Calculated properties

| formula | symmetry | theory | remark | formation energy [eV/atom] |
|---|---|---|---|---|
| monoclinic Cu$_2$Co$_2$TeO$_6$ | C2/m | DFT (PBEsol) | - | -0.64 |
| tetragonal Ag$_2$CuSn | P4/mmm | PET-OMat-S (machine-learned potential) | - | 0.06 |
| orthorhombic HfZrV$_6$Ge$_4$ | Amm2 | MS-B86bl | doubtful: it includes the strain energy of another functional's geometry | -0.52 |
| BaSrZr2O6 | Amm2 | WC | - | -3.51 |
| orthorhombic Nb$_2$WIrO$_8$ | Imm2 | DFT (PBEsol) | - | -2.08 |
| Cd2OSe | I-42d | SCAN | doubtful: it includes the strain energy of another functional's geometry | -0.89 |
| Cs3RbK2BiAs | P3m1 | HSE06 hybrid DFT | - | -0.36 |
| HfPd2Co | P4/mmm | MACE-MPA-0 (machine-learned potential) | - | -0.58 |
| cubic CoFeAs | F$\bar{4}$3m | MS-B86bl | - | 0.06 |
| cubic ScPdNiGa | F$\bar{4}$3m | DFT (PBEsol) | - | -0.71 |
| monoclinic C$_8$H$_{18}$N$_2$Te$_4$ | C2/m | DFT-LDA | doubtful: it includes the strain energy of another functional's geometry | -0.04 |
| monoclinic Li$_2$Se$_2$BiPS$_2$ | Pm | PET-MAD-S 1.6 (machine-learned potential) | - | -0.70 |
| Ga4Al3PAs6 | R3m | DFT-LDA | doubtful: it includes the strain energy of another functional's geometry | -0.41 |
| Ag2CdGeS2Se2 | Fmm2 | HSE06 hybrid DFT | - | -0.41 |
| tetragonal HfCuSiAs | P4/nmm | SOGGA | - | -0.65 |
| trigonal FrKAgAuTe$_2$ | P3m1 | BEEF-vdW | - | -0.67 |
| YZnIn2 | P4/nmm | DFT (PBEsol) | - | -0.36 |
| Ta3Pt2 | I4/mmm | RPA@r²SCAN | - | -0.52 |
| MoWO6 | P4mm | vdW-DF | - | -2.21 |
| tetragonal Ta$_2$V$_2$Si$_4$As$_3$P | I4mm | HSE06 hybrid DFT | - | -0.58 |
| rhombohedral In$_3$Al$_2$P$_4$As | R3m | r2SCAN meta-GGA | - | -0.48 |
| trigonal NbMo$_3$CN$_3$ | P3m1 | HSE06 hybrid DFT | doubtful: it includes the strain energy of another functional's geometry | -0.48 |
| tetragonal UCu$_2$Si$_2$ | I4/mmm | DFT (PBEsol) | - | -0.30 |
| hexagonal ZrPd$_2$Sb | P6$_3$/mmc | RPA@r²SCAN | - | -0.77 |